With r2SCAN+rVV10, we obtain for Ge(110), with one H on each top Ge atom, after replacing 2.2 H per nm² by Br (1.36 nm² cell) (remark: from a provisional projection) a mean ICOHP of the intact back bonds to Ge before the modification (surface Ge bonded to 1 Br of the added atoms) of -5.32 eV and a mean ICOHP of the intact back bonds to Ge after the modification (surface Ge bonded to 1 Br of the added atoms) of -5.31 eV.